DFT results

Formula; Space group; Theory; Result
monoclinic AgPb2IBr4; No. 12; r2SCAN shifted to the HSE06 gap with spin–orbit coupling; "calculated onset above band gap 0.10 eV; onset of direct absorption at 10 per μm 2.87 eV; direct absorption at 589 nm 0.00 per μm; efficiency of an ideal solar cell 0.5 μm thick by direct absorption 10.1 %"
orthorhombic Ba2H2O; No. 72; hybrid DFT (HSE06); "calculated least direct gap 3.60 eV; calculated band gap with spin-orbit coupling 3.49 eV"
hexagonal RuV3S6; No. 182; DFT (r2SCAN); "nearest neighbours (Ru–S) 2.36 Å; nearest neighbours (V–S) 2.36 Å"
tetragonal YIn2Bi; No. 123; r2SCAN+rVV10; "width of hyperbolic range 0.00 eV; mean interband ε2 from 800 to 2500 nm 44"